Calculated properties

r2SCAN+U gives CaGaF₅ (C2/c) (no spin) a volume of 14.0 Å³ per atom.
r2SCAN meta-GGA predicts that the (102) surface of stannite CuZn2GaSe4 (I-42m) has a surface energy of 0.45 J/m².
r2SCAN+U gives FePdPtTiO₆ (Cccm) a density of 7.46 g/cm³ and an energy above competing phases of 113 meV/atom.
r2SCAN meta-GGA predicts that MoO₃ (P2₁) has a bulk modulus of 33 GPa.
r2SCAN meta-GGA gives YAl₃N₄ (P6₃mc) (remark: without LO-TO splitting) a top optical phonon of 747 cm⁻¹.
r2SCAN+U gives Bi₃Mn₄InO₁₄ (R32) a computed band gap of 1.39 eV.
r2SCAN+rVV10 gives Au₂HgAsP (Cmc2₁) a density of 10.42 g/cm³, an energy above competing phases of 21 meV/atom and a cohesive energy of 3.07 eV/atom.
DFT (PBEsol) predicts that TiPd₅Hg₂ (P4/mmm) has a volume of 15.7 Å³ per atom.
r2SCAN+rVV10 predicts that GeAs₂Se₃ (P4₁2₁2) has a shear modulus of 10 GPa and a Young's modulus of 27 GPa.
HSE06 hybrid DFT predicts that Cs4Te3O9 (C2) has an energy of formation of -1.30 eV per atom.
strained cells' levels (r2SCAN, without spin-orbit coupling) predicts that HgZnSnTe₄ (P4̄2₁m) (temperature: 600, bands: hse06, carriers: electrons, doping: 19) has an electrons' deformation potential of 1.2 eV.
r2SCAN meta-GGA predicts that Be2PtS3 (P-4m2) (temperature: 300) has a lattice thermal conductivity in its best direction at 300 K by the Boltzmann equation in r2SCAN of 68.63 W/(m K), a mean lattice thermal conductivity with one isotope of each element at 300 K by the Boltzmann equation in r2SCAN of 52.33 W/(m K), a share of the heat-carrying phonons' scattering that is by four-phonon collisions at 300 K by the Boltzmann equation in r2SCAN of 4.6 %, a free path beyond which half of the heat is carried at 300 K by the Boltzmann equation in r2SCAN of 154.1 nm, a lattice thermal conductivity along a at 300 K by the Boltzmann equation in r2SCAN of 68.63 W/(m K) and a lattice thermal conductivity along b at 300 K by the Boltzmann equation in r2SCAN of 68.63 W/(m K).
the Boltzmann equation for a metal (r2SCAN, scaled by Ziman's formula, with PBEsol's spin-orbit correction) gives BiThTe (P4/nmm) (spin-orbit: if heavy) a phonon-limited resistivity at 77 K by Ziman's formula in r2SCAN, with any correction for spin-orbit coupling of 6.57 μΩ cm.
r2SCAN meta-GGA predicts that CoCu7Ga8Al8 (F-43m) has a width of the hyperbolic range of photon energy of 0.00 eV, a chroma C* of 10, a lightness L* of 76, a redness a* of 9, a yellowness b* of -5 and a least plasma energy over polarisations of 6.88 eV.
HSE06 with spin-orbit coupling where it matters, at 300 K gives ScAsSe₂S (Pnma) a density-of-states mass of the electrons in HSE06 of 0.84 mₑ.
strained cells' stresses (r2SCAN+rVV10) predicts that MgSb₂ (I4₁22) (temperature: 900, bands: hse06, carriers: electrons, doping: 19) has a longitudinal modulus, as AMSET was given it of 53 GPa.
In experiments on ScSb (Fm-3m), the bulk modulus is 58 GPa. r2SCAN meta-GGA predicts that rock-salt ScSb (Fm-3m) has a bulk modulus of 71 GPa.
PET-OMat, anharmonic (SCPH), at 300 K, on a structure that the potential relaxed and DFT didn't predicts that cubic CsFeO₂ (temperature: 300) has a volume at 300 K by SCPH in a learned potential of 20.47 Å³ per atom.
r2SCAN meta-GGA gives PrCu₂Al₃ (P6/mmm) (remark: 4f moments left out) a net moment of 0.00 μB per atom.
HSE06 hybrid DFT predicts that Nd₃Au₃As₄ (I4̄3d) (remark: 4f levels left out) has a computed band gap of 1.23 eV.
As measured, Zn3(PO4)2 (phase not stated) has a formation enthalpy of -2899.5 kJ/mol, or -2.3116 eV/atom (298 K). r2SCAN meta-GGA gives alpha-Zn₃(PO₄)₂ an energy of formation of -2.10 eV per atom.
r2SCAN meta-GGA predicts that the (10-14) surface of CaNd3Te4 (R-3m) has a surface energy of 0.52 J/m².
r2SCAN meta-GGA predicts that Pt₇I₈Br₆ (Cmce) has a bulk modulus of 8 GPa.
r2SCAN meta-GGA gives V2ZnC (P63/mmc) a bulk modulus of 176 GPa.